Q: What does RPA@PBEsol//r2SCAN+rVV10 give for SiMe3(NMe2) adsorbed on bare Si(100), with buckled dimers (p(2×2)) (molecularly adsorbed at 0.85 per nm²) (remark: not checked against measurements)?
A: The adsorption energy (negative if bound) is -1.49 eV.